Computed values

With PBEsol on r2SCAN geometries, we obtain for Bi diffusing by the vacancy mechanism in TiAlN2 (No. 141) (alloy with ordered site occupancy, diffusing atom at a N lattice site, forming a pair with a missing N atom) (remark: the same calculation in r2SCAN missed its lab check) an activation energy of diffusion at a fixed vacancy concentration of 2.43 eV.
Calculations on an N atom (bonded to 1 Al at 1.93 Å and 4 Ta at 2.16 to 2.37 Å; bonded to the added Al; 0.3 Å into the electrode from the electrode's outer plane) at Al on Ta's site (in the electrode's outer plane) in a stack of amorphous HfO2 layer between (001)-oriented TaN electrodes with an additional 4.8 oxygen atoms per square nanometre with r2SCAN ΔSCF (remark: atoms' shifts narrowly missed their lab check; one small model of the interface; the stack has a lower, rebuilt form) yield a core-level N 1s binding energy (from the Fermi level, calibrated to one measured line) of 397.05 eV and a core-level N 1s binding-energy shift (relative to the mean line inside the electrode without the defect) of -0.97 eV.
Calculations on a N substitutional on O in rutile SnO2 (spin-polarized, total moment 1 μB at charge state +4 and 2 μB at charge state +3, not the lowest-energy structure but a metastable one at charge state +3) with HSE06 (remark: it has rearranged away from the named sites; the same atoms are lower as another defect; one charge is never the lowest (negative U)) yield a transition level above valence band (+4/+3) of 2.26 eV and a transition level below conduction band (+4/+3) of 0.61 eV.
Calculations on one N2 molecule in a-HfAl2O5 (energetically preferred site in one glass model, centered 0.67 Å from the nearest atom of the unperturbed network, closest approach N–Al at 2.02 Å, guest at rest) with r2SCAN+rVV10 (remark: a learned potential made the glass; bonds of the glass change; for the intact gas, which may also react with the glass) yield a Bader charge of the molecule of -0.18 e, a bond length in the molecule of 1.115 Å, a largest displacement of an atom of the glass of 2.80 Å, a strain energy of the glass of 0.49 eV and a strain energy that stays once the gas is removed of 0.14 eV.
Calculations on the reaction O-H* + BBr3 → O-BBr2* + HBr (first ligand exchange) on hydroxylated monoclinic HfO2 (-111) with terminal and bridging OH densities of 2.3 and 2.3 nm⁻² respectively (lateral cell size 1.31 nm²) with HSE06-D3(BJ)//r2SCAN+rVV10 (remark: r2SCAN+rVV10 missed its lab check on barriers; a higher saddle may lie on the way; a lower path may exist; the products lie above the transition state; the saddle covers only a later part of the step) yield an activation barrier (from the start of the path) of 0.56 eV and a transition-state energy (relative to the separated reactants) of -2.36 eV.
Calculations on H_i in a-In-Ga-Sn-O (In:Ga:Sn = 1:1:1) (q = +1, hydroxyl, r(O–Sn) = 2.11 Å, r(O–In) = 2.21 Å, r(H···O) = 1.9 Å for the next-nearest O) with r2SCAN (remark: a learned potential made the glass; this method's wavenumbers just missed their lab check) yield a harmonic O-H stretch wavenumber of 3438 cm-1, a O-H bond length of 0.981 Å and a Bader charge of H of 0.62 e.
Calculations on an extra Mo atom in borophosphosilicate glass with three B and two P to 14 Si (mean over cells' lowest sites) with r2SCAN+rVV10 on r2SCAN geometries (remark: not checked against measurements; the glass is a bond-switching model) yield a transition level above valence band (+3/+2) of 0.23 eV, a transition level above valence band (+2/+1) of 2.28 eV and a transition level above valence band (+1/0) of 2.36 eV.
With ωB97M-V/SMD//B3LYP-D4, we obtain for the first transition state in the aqueous cleavage of the Si-O bond of Si(CH3)2-O in the ring Si(CH3)2O(SiH2O)3 (a cluster model of a low-k organosilicate) by HF (3 further explicit waters, etchant at 1 mol/L, associative path; at this point: Si-F forms and 2 H transfers) a Si-O Wiberg bond order (bond to the leaving group) of 0.63, an intrinsic atomic orbital charge on the central Si of 1.67 e, an intrinsic atomic orbital charge on the leaving O of -0.98 e and a Si-F Wiberg bond order (forming bond) of 0.31.
With LAK with a full core hole on r2SCAN geometries, we obtain for an O atom (neighbours Zn at 1.88 Å (which has 3 O), Zn at 1.93 Å (4 O), In at 2.01 Å (4 O); 3.39 Å from the defect) at an O vacancy (charge +2; the missing O was bonded to 2 In and 1 Zn; nearest metals Zn at 2.8 Å, In at 2.9 Å, Zn at 3.2 Å, In at 3.3 Å and Ga at 3.6 Å) in a-InGaZnO4 at a low density of 5.53 g/cm³ (remark: such values missed their lab check; a learned potential made the glass) a shift of the onset of the O K-edge absorption (relative to the same atom without the defect) of -0.15 eV and a shift of the centroid of the O K-edge absorption (relative to the same atom without the defect) of -0.08 eV.
With rev-vdW-DF2, we obtain for HCOOH* → HCOO* + H* on Ru(0001) with 1.3 nm⁻² of preadsorbed 1,3-cyclohexadiene (1.59 nm² cell, chd: 1,3-cyclohexadiene) (remark: this method missed its lab check on clean surfaces' barriers; the search may have missed a lower arrangement of the layer; the clean surface's cell may differ in width) an energy of the transition state less that on the clean surface, both relative to the gas of -0.08 eV.
With RPBE, we obtain for tungsten on Al sites in the RuAl(110) / Si-terminated 3C-SiC(111) coincidence interface (1.64 nm² of interface per solute atom, surface cell ratio 13:20, relative rotation 16.1°, residual SiC strain 0.8% / -1.3%) (remark: the same calculation in r2SCAN missed its lab check; an idealized interface, with no sites tried inside the SiC) a Rice-Wang change in the work of separation per solute atom (negative if embrittling) (solute on the RuAl fracture surface) of -0.17 eV.
Calculations on the band of the antisymmetric B-H stretch of BH2 bonded to two Si (one mode per cell) at the reacting site after the step BH3(g) → BH2* + H* (at neighbouring atoms of two dimers in one row (bare Si and bare Si)) on H/Si(001)-(2×1) (fully covered apart from the reacting sites) (A_cell = 2.4 nm²) with PBEsol (remark: not checked against measurements; the product may have lower forms) yield an infrared intensity (per cell, field normal to the surface) of 3.9 km/mol.
Calculations on a Si atom (bonded to 4 O, and to Si of the surface) of intact adsorbed Si(OEt)4 on bare C54-TiSi2(001) (coverage 0.64 per nm²) with r2SCAN ΔSCF on r2SCAN+rVV10 geometries (remark: not checked against measurements; the thin slab distorts; the surface is metastable, as it has a lower form) yield a core-level Si 2p3/2 binding-energy shift (relative to Si bonded to 4 O in gaseous Si(OEt)4, after adding the adsorbate-free surface's work function) of -2.10 eV, an initial-state part of the Si 2p3/2 shift (relative to Si bonded to 4 O in gaseous Si(OEt)4, after adding the adsorbate-free surface's work function) of 0.75 eV and a final-state (screening) part of the Si 2p3/2 shift (relative to Si bonded to 4 O in gaseous Si(OEt)4, after adding the adsorbate-free surface's work function) of -2.85 eV.
Calculations on a surface O atom (bonded to 4 Al; 2.6 Å below the adsorbate-free surface's top heavy atom; one of 2 alike) beside reacted GaMe3 (split into C2H6Ga (on O) and CH3 (on Al)) on clean amorphous Al2O3 surface (0.90 nm⁻² coverage) with PBEsol ΔSCF on r2SCAN+rVV10 geometries (remark: its lab check passed, but had no case like this; one small patch, and a learned potential made the glass; other products may be lower) yield a core-level O 1s binding energy (from the vacuum level of the adsorbate-free surface, calibrated to one measured line) of 537.15 eV and a core-level O 1s binding-energy shift (relative to the substrate's own line) of 0.26 eV.
Calculations on the etch reaction CuCl2(s) + 2 CH3COOH(g) → Cu(CH3COO)2(g) + 2 HCl(g) of bulk crystalline CuCl2 (C2/m) with r2SCAN+rVV10 yield an overall reaction energy per atom removed of 2.04 eV.
With ωB97M-V/C-PCM//B3LYP-D4, we obtain for aqueous F⁻ attack on cluster-modeled low-k organosilicate (SiF3-CH3) with Si-C bond rupture (microsolvated by 6 extra waters, 1 mol/L etchant, associative route) (remark: this method missed its lab check; in ωB97M-V/SMD it lies below a neighboring minimum, so is no barrier from that side; the vibrations don't confirm a saddle) a Gibbs energy of the second transition state relative to the separated reactants (Si-O forms, 25 °C) of 10.0 kJ/mol.